Calculations on the (01-15) surface of Zr3N2 [R-3m] with DFT-PBEsol yield an E_surf of 1.7 J m⁻². With DFT (r2SCAN), we obtain for trigonal As1 Ca1 F2 Sc1 [P3m1] (remark: with a line 97% as strong at 128 cm⁻¹) a strongest IR peak position of 172 cm⁻¹. With phonons alone in r2SCAN, at 300 K, we obtain for In4ON3 [I-42m] (spin-orbit: if heavy) an intrinsic (phonon-limited) resistivity ρ_e-ph at T = 300 K (r²SCAN plus SOC correction, if any) of 20.50 μΩ-cm and an electron MFP at 300 K (r²SCAN, incl. SOC correction if any) of 16.3 nm. With hybrid DFT (HSE06), we obtain for cubic O6 Rb2 Te1 W1 [P213] (temperature: 300) a lattice thermal conductivity along the c axis at 300 K (BTE, HSE06) of 0.67 W/m-K. Calculations on monoclinic Al3 N5 Si1 Zn1 [Cm] with DFT (r2SCAN) yield a net magnetic moment μ of 0.0 Bohr magnetons per atom. Calculations on SnTa2O6 [Pnma] with r2SCAN with the gap of HSE06, with independent particles yield a n_max at 532 nm of 2.45. With HSE06+D3, we obtain for rhombohedral gold oxychloride (AuOCl) [R-3] a net magnetic moment μ of 0.0 Bohr magnetons per atom. Calculations on SrTh2GeNb2O12 [C2/c] with DFT (r2SCAN) yield a K_0 of 146 GPa. With DFT (r2SCAN), we obtain for hexagonal Ac1 Zn2 [P63/mmc] a net magnetic moment μ of 0.3 Bohr magnetons per atom. Calculations on AlSb(BO3)2 [C2] with DFT (r2SCAN) yield a ¹²¹Sb quadrupole coupling constant of 16.68 mm/s. Calculations on tetragonal ordered Ge0.75Si0.25S2 [I-4] with DFT (r2SCAN) (remark: without LO-TO splitting) yield a highest Γ-point phonon frequency of 573 cm⁻¹. With DFT (r2SCAN), we obtain for yttrium zirconate pyrochlore a high-frequency dielectric constant ε_∞ of 4.37, a minimum optical phonon frequency at q = 0 of 53 cm⁻¹, a top of the phonon spectrum at Γ with the LO–TO correction applied of 778 cm⁻¹, a mean infrared-active phonon frequency of 137 cm⁻¹ and a lowest principal value of static ε_r of 40.2.